First-principles data

* InGa2AlAs4 (space group Pmm2), neutral As-on-In antisite, 32-atom cell, from the pure elements: DFT-r2SCAN defect formation energy 2.08 eV
* Au2Sn2Sb (space group Cmc21, #36), Cd replacing Sn (Cd_Sn) (next to 3 Au and 1 Sb), site fraction 1/12: DFT (LDA) density of states N(E) averaged over approximately EF ± 0.4 eV 0.381 states/eV per atom